Fe4Co6MnPd5 [P-1] by BEEF-vdW => theoretical energy gap 0.00 eV